Calculated properties

Q: What does ωB97X-D3(BJ) give for gaseous NbF4(NEtMe)⁺ (doublet, cation of: (ethylmethylamido)tetrafluoroniobium) (remark: the ion is at best metastable)?
A: The minimum center–ligand bond length r(Nb–F) is 1.807 angstrom, the max. central atom-ligand distance d(Nb-F) is 1.847 angstrom, the Nb–N separation is 2.153 angstrom, the smallest fluorine–niobium–fluorine angle is 95 deg, the largest F–Nb–F bond angle is 154 deg and the θ_min(F–Nb–N) is 78 deg.